Simulation summary

ScMo5 [#65]
functional: DFT-r2SCAN
colour CIELAB (L*): 83
colour CIELAB (a*): 0.00
colour CIELAB (b*): 1
colour CIELAB (C*): 1